Computed values

| formula | symmetry | system | functional | remark | result |
|---|---|---|---|---|---|
| MoHf<sub>3</sub>C<sub>4</sub> | R-3m, No. 166 | +2.25% biaxial strain in the (0001) plane, other dimensions held | DFT (PBEsol) | doubtful | energy relative to the unstrained cell 23.28 meV/atom |
| Ni<sub>2</sub>Fe<sub>5</sub> | C2/m, No. 12 | -1.2% biaxial strain in the (001) plane | EAM (force field) | - | energy relative to the unstrained cell 3.651 meV/atom; mean in-plane stress, positive in tension -4.556 GPa |
| ordered InP<sub>0.25</sub>As<sub>0.75</sub> | R3m, No. 160 | -2.4% uniaxial strain along [11-20] | DFT (PBEsol) | - | energy relative to the unstrained cell 3.876 meV/atom; uniaxial stress, positive in tension -1.897 GPa |
| NbZrHf<sub>2</sub>O<sub>8</sub> | Pmm2, No. 25 | -2.4% biaxial strain in the (010) plane | DFT (PBE) | - | energy relative to the unstrained cell 11.91 meV/atom; mean in-plane stress, positive in tension -7.556 GPa |
| wurtzite gallium arsenide | P6<sub>3</sub>mc, No. 186 | +2.25% shear strain between [11-20] and [1-100] | MACE-MPA-0 (machine-learned potential) | - | energy relative to the unstrained cell 1.134 meV/atom; shear stress 0.682 GPa |
| ordered WSe<sub>1.25</sub>Te<sub>0.75</sub> | P3m1, No. 156 | -1.5% uniaxial strain along [1-100] | SevenNet-0+D3(BJ) (machine-learned potential) | - | energy relative to the unstrained cell 1.180 meV/atom; uniaxial stress, positive in tension -1.155 GPa |
| Ge<sub>2</sub>SbScSe<sub>5</sub> | - | sheet, -1% biaxial strain in its plane | DFT (PBEsol) | - | energy relative to the unstrained cell 1.790 meV/atom; mean in-plane stress, positive in tension -1.798 N/m |
| SrNbSbS6 | P312 | +3% uniaxial strain along [0001] | optB86b-vdW | - | energy relative to the unstrained cell 1.990 meV/atom; uniaxial stress, positive in tension 0.938 GPa |
| AlGaPSb | R3m, No. 160 | -3% biaxial strain in the (10-10) plane | DFT (PBE) | - | energy relative to the unstrained cell 19.22 meV/atom; mean in-plane stress, positive in tension -4.155 GPa |
| Ag<sub>5</sub>FCl<sub>4</sub> | I4/mmm, No. 139 | +3% biaxial strain in the (100) plane | DFT (PBEsol) | - | energy relative to the unstrained cell 5.287 meV/atom; mean in-plane stress, positive in tension 1.435 GPa |
| Al<sub>3</sub>Ga<sub>2</sub>PSb<sub>4</sub> | R3m, No. 160 | +1% biaxial strain in the (0001) plane | DFT (LDA) | - | energy relative to the unstrained cell 2.173 meV/atom; mean in-plane stress, positive in tension 1.264 GPa |
| GeSi3C6 | Cm | -1% biaxial strain in the (001) plane | MACE-MPA-0 (machine-learned potential) | doubtful: it relaxed to a cell whose proportions differ from the given one's by over 8% | energy relative to the unstrained cell 1.318 meV/atom; mean in-plane stress, positive in tension -2.069 GPa |
| SnGe<sub>2</sub> | P-6m2, No. 187 | +1% biaxial strain in the (0001) plane | PET-MAD-S 1.6+D3(BJ) (machine-learned potential) | - | energy relative to the unstrained cell 1.913 meV/atom; mean in-plane stress, positive in tension 1.145 GPa |
| rutile germanium dioxide | P4<sub>2</sub>/mnm, No. 136 | +2.4% biaxial strain in the (001) plane, other dimensions held | DFT (PBE) | - | energy relative to the unstrained cell 11.61 meV/atom; mean in-plane stress, positive in tension 7.843 GPa |
| HgBa2Ca2Cu3O8 | P4/mmm | +0.8% uniaxial strain along [100] | MACE-MPA-0 (machine-learned potential) | - | energy relative to the unstrained cell 0.439 meV/atom; uniaxial stress, positive in tension 1.135 GPa |
| zirconium silicate | I4<sub>1</sub>/amd, No. 141 | -0.75% uniaxial strain along [001] | DFT (PBEsol) | - | energy relative to the unstrained cell 0.773 meV/atom; uniaxial stress, positive in tension -2.860 GPa |
| manganese(II,III) oxide | Fdd2, No. 43 | -2.4% uniaxial strain along [001] | DFT (PBEsol) | - | energy relative to the unstrained cell 1.537 meV/atom; uniaxial stress, positive in tension -1.806 GPa |
| Y2GeMoS8 | I-4m2 | -3% biaxial strain in the (001) plane | PET-OMat-S (machine-learned potential) | - | energy relative to the unstrained cell 12.65 meV/atom; mean in-plane stress, positive in tension -2.888 GPa |
| carbon | R-3m, No. 166 | +0.8% biaxial strain in the (0001) plane | DFT (LDA) | - | energy relative to the unstrained cell 4.366 meV/atom; mean in-plane stress, positive in tension 9.668 GPa |
| SnGe<sub>3</sub>Si<sub>2</sub>N<sub>8</sub> | Pm, No. 6 | +2% biaxial strain in the (001) plane | DFT (PBEsol) | - | energy relative to the unstrained cell 9.182 meV/atom; mean in-plane stress, positive in tension 6.050 GPa |
| MgZnSnO4 | Imma | +3% biaxial strain in the (001) plane | DFT (PBEsol) | - | energy relative to the unstrained cell 10.38 meV/atom; mean in-plane stress, positive in tension 4.687 GPa |
| ordered Sn<sub>0.1</sub>Ge<sub>0.7</sub>Si<sub>0.2</sub> | R3m, No. 160 | +2% biaxial strain in the (0001) plane | DFT (PBE) | - | energy relative to the unstrained cell 7.695 meV/atom; mean in-plane stress, positive in tension 2.619 GPa |
| ilmenite-type NiMnO<sub>3</sub> | - | +3% uniaxial strain along [1-100] | PET-OMat-S (machine-learned potential) | not the ground state | energy relative to the unstrained cell 6.421 meV/atom; uniaxial stress, positive in tension 7.003 GPa |
| Cd₂AsBr | P3m1, #156 | -0.5% (0001) biaxial strain | DFT (PBEsol) | - | energy relative to the unstrained cell 0.567 meV/atom; mean in-plane stress, positive in tension -0.464 GPa |
| Pd<sub>8</sub>PI | P-4, No. 81 | +2% uniaxial strain along [110], other dimensions held | PET-MAD-S 1.6 (machine-learned potential) | - | energy relative to the unstrained cell 3.570 meV/atom; uniaxial stress, positive in tension 3.412 GPa |
| ordered PtGe<sub>0.25</sub>Si<sub>0.75</sub> | Pmn2<sub>1</sub>, No. 31 | +3.6% biaxial strain in the (010) plane, other dimensions held | SevenNet-l3i5 (machine-learned potential) | - | energy relative to the unstrained cell 33.03 meV/atom; mean in-plane stress, positive in tension 8.515 GPa |
| B4 zinc oxide | - | +1.6% uniaxial strain along [1-100] | r²SCAN+D3(BJ)-ATM | - | energy relative to the unstrained cell 1.108 meV/atom; uniaxial stress, positive in tension 1.920 GPa |
| Al<sub>2</sub>InSc<sub>2</sub>N<sub>5</sub> | I4/mmm, No. 139 | +2% uniaxial strain along [001], other dimensions held | DFT (PBEsol) | - | energy relative to the unstrained cell 4.028 meV/atom; uniaxial stress, positive in tension 6.114 GPa |
| Co<sub>3</sub>Fe<sub>5</sub> | Im-3m, No. 229 | +3% biaxial strain in the (111) plane, other dimensions held | EAM (force field) | - | energy relative to the unstrained cell 26.74 meV/atom; mean in-plane stress, positive in tension 11.60 GPa |
| ordered Sc<sub>0.8</sub>In<sub>0.2</sub>N | R-3m, No. 166 | +2.25% shear strain between [0001] and [1-100] | SevenNet-0 (machine-learned potential) | - | energy relative to the unstrained cell 1.527 meV/atom; shear stress 1.886 GPa |
| Ni<sub>7</sub>Co<sub>2</sub>Fe<sub>2</sub>Mn | Amm2, No. 38 | -2.4% biaxial strain in the (001) plane | SevenNet-0 (machine-learned potential) | - | energy relative to the unstrained cell 11.22 meV/atom; mean in-plane stress, positive in tension -7.011 GPa |
| tetragonal ruthenium sesquisilicide | - | -4.5% uniaxial strain along [001], other dimensions held | PET-MAD-S 1.6+D3(BJ) (machine-learned potential) | - | energy relative to the unstrained cell 27.00 meV/atom; uniaxial stress, positive in tension -15.04 GPa |